2H-aluminum nitride, pair made of aluminum-site gallium and aluminum-site zinc, charge +1, spin 1, about Cs symmetry, nucleus: N with 3 Al at 1.87 to 1.91 Å and 1 Zn at 1.93 Å, 3.27 Å from the atom with the most spin, mean of 2 alike by HSE06 -> isotropic ¹⁴N hyperfine coupling a 2.22 MHz, axial ¹⁴N hyperfine coupling b (A∥ = a + 2b) 3.76 MHz, quadrupole coupling eQVzz/h of ¹⁴N 1.77 MHz, field-gradient asymmetry η 0.19, net spin on the atom (in its Voronoi cell) 0.174 electrons, net s spin on the atom (in its PAW sphere) 0.004 electrons